Computed values

Compound	Symmetry	System	Functional	Result
scandium aluminate	Cm, No. 8	-	DFT (PBEsol)	lowest optical phonon at the zone centre (negative if imaginary) 22.81 cm⁻¹; mean electronic relative permittivity 4.062; long-wavelength refractive index (mean over directions) 2.015
cubic potassium hexachlorostannate(IV)	Fm-3m, No. 225	+2.25% biaxial strain in the (001) plane	DFT (PBE)	lowest optical phonon at the zone centre (negative if imaginary) -43.64 cm⁻¹
AlTl2In3Sb6	C222, No. 21	-	SevenNet-0 (machine-learned potential)	lowest optical phonon at the zone centre (negative if imaginary) 32.24 cm⁻¹
RuCoSi4	I4_1/amd, No. 141	-	MACE-MPA-0 (machine-learned potential)	lowest optical phonon at the zone centre (negative if imaginary) 15.00 cm⁻¹
wurtzite ZnSe	P63mc	-	DFT (PBE)	lowest optical phonon at the zone centre (negative if imaginary) 52.65 cm⁻¹
Zr3NiSi4	Pm	-	PET-OMat-S (machine-learned potential)	lowest optical phonon at the zone centre (negative if imaginary) 104.5 cm⁻¹
AlInCu2O4	C2/m, No. 12	-	SevenNet-0 (machine-learned potential)	lowest optical phonon at the zone centre (negative if imaginary) 99.40 cm⁻¹
SnSiS4	C2, No. 5	-	MACE-MPA-0 (machine-learned potential)	lowest optical phonon at the zone centre (negative if imaginary) -34.92 cm⁻¹